Task: estimate the the study of adsorption in BEEF-vdW (on RPBE's structures) result for MnP-type nickel germanide(011) (slab: large).
Answer: BEEF-vdW ensemble spread of the C* binding energy 0.27 eV, standard deviation σ_BEEF of the binding energy of adsorbed CH3 0.10 eV and σ_BEEF-vdW(ΔE_ads(C) − ΔE_ads(CH3)) 0.24 eV

Task: estimate the the study of adsorption in BEEF-vdW (on RPBE's structures) result for PdNi2Ta(001) (P2_1/m) (slab: large).
Answer: BEEF-vdW ensemble spread of the C* binding energy 0.24 eV, BEEF-vdW ensemble spread of the O* binding energy 0.15 eV and BEEF-vdW ensemble standard deviation of E_ads(C) − E_ads(O) 0.33 eV